Simulation summary

| Formula | Space group | Case | Functional | Remark | Surface energy [J/m2] |
|---|---|---|---|---|---|
| InGa2As3 | C2221 | (110) surface, 11.0 Å film | DFT (PBEsol) | - | 0.81 |
| Y3CuZn2(101) surface | P4/mmm | 9.9 Å slab | hybrid DFT (HSE06) | doubtful: it includes the strain energy of another functional's geometry | 1.35 |
| MnNi5(10-10) surface | P-62m | 7.4 Å slab | optB88-vdW | doubtful: it includes the strain energy of another functional's geometry | 2.91 |
| Ti4BiN2S | P-6m2 | (11-20) surface, 8.0 Å film | WC | doubtful: it includes the strain energy of another functional's geometry | 1.69 |
| Co3Ni(100) surface | Pmmn | 6.0 Å slab | MACE-MPA-0 (machine-learned potential) | - | 2.13 |
| MoIr5(110) surface | C2/m | 10.4 Å slab | r²SCAN+SOC | doubtful: it includes the strain energy of another functional's geometry | 3.29 |
| Al2BAs3 | Imm2 | (010) surface, 11.4 Å film | PET-OMAD-S (machine-learned potential) | - | 0.95 |
| TiIrGe(11-20) surface | P-6m2 | 8.5 Å slab | hybrid DFT (HSE06) | doubtful: it includes the strain energy of another functional's geometry | 2.23 |
| Pt4Cu3Al(100) surface | C2/m | 9.9 Å slab | vdW-DF3-opt1 | doubtful: it includes the strain energy of another functional's geometry | 2.12 |
| PtAg2Cu4 | R3m | (11-20) surface, 5.4 Å film | DFT (PBEsol) | - | 1.63 |
| Cd2HgS3(010) surface | Cmc2_1 | 3.6 Å slab | vdW-DF2 | doubtful: it includes the strain energy of another functional's geometry | 0.33 |
| orthorhombic TlO4Cl(001) surface | - | 11.2 Å slab | DFT (PBEsol) | - | 0.08 |